Calculated properties

| Crystal | Space group | Functional | Remark | Energy of formation [eV per atom] | experiment |
|---|---|---|---|---|---|
| TaPtSe₄ | C2/m | PBE+D3(BJ) | - | -0.45 | - |
| SiVP₃ | Pnma | PBE | - | -0.22 | - |
| TaNb₂N₃ | Immm | r2SCAN | - | -1.08 | - |
| NbAs | P-6m2 | PBE | - | -0.68 | - |
| rocksalt LaTe | - | WC | - | -1.61 | formation enthalpy -279.2 kJ/mol (298 K, Knudsen effusion mass spectrometry) |
| NaAu2Ag2P4 | P-3m1 | PET-OMat-S (machine-learned potential) | - | 0.00 | - |
| BiSbAs₂O₈ | Pm | rVV10 | - | -1.37 | - |
| TiFePt₂Ni₄ | Pmmm | LDA | - | -0.40 | - |
| FeTaP2 | Pnma | PBE | - | -0.70 | - |
| SnSi₂O₆ | C2 | SevenNet-l3i5 (machine-learned potential) | - | -2.29 | - |
| B₄AlNSb₄ | R3m | BLYP | doubtful: it includes the strain energy of another functional's geometry | 0.16 | - |
| PbNiHfO₄ | I4mm | rVV10 | - | -1.95 | - |
| ordered Mg₀.₅Zn₀.₅WO₄ | P2 | PBEsol | doubtful: it includes the strain energy of another functional's geometry | -2.28 | - |
| ordered NiGe₀.₂₅Si₀.₇₅ | R3 | PET-OMat-S (machine-learned potential) | - | -0.32 | - |
| Al₇N₂P₃As₂ | Cm | SevenNet-0 (machine-learned potential) | - | -0.61 | - |
| AuInTe2 | P3m1 | LDA | - | -0.13 | - |